Computed values

Al3P2As [P3m1] by DFT (LDA) → B0 85 GPa
ZrSSe [P3m1, trigonal] by PBE+D3(BJ) → B0 38 GPa
Eu3PBi [P-6m2, hexagonal] by PET-OMat-S (machine-learned potential) → B0 27 GPa
wurtzite-stannite SnZnAg2S4 by PET-MAD-S 1.6 (machine-learned potential) → B0 57 GPa